Simulation summary

formula; space group; functional; elastic modulus c11 [GPa]; elastic modulus c12 [GPa]; elastic modulus c13 [GPa]; elastic modulus c33 [GPa]; elastic modulus c44 [GPa]; elastic modulus c66 [GPa]
InSn2Se4; I-42d; r2SCAN+rVV10; 73.4; 26.9; 20.3; 53.7; 10.3; 23.1